Computed values

compound & space group & case & method & total magnetic moment per cell [μB] & maximum site-projected spin moment [μB] \\
\hline
VNb4O12 & P1 & Mo substituting for Nb (site 2 of 4), 1 in 8 & r2SCAN+D3(BJ)-ATM & 3 & 1.399 \\
LiLa2ReO6 & P21/c & neutral Li-on-La antisite, 40-atom cell & r2SCAN+D3(BJ) & 6 & 1.000 \\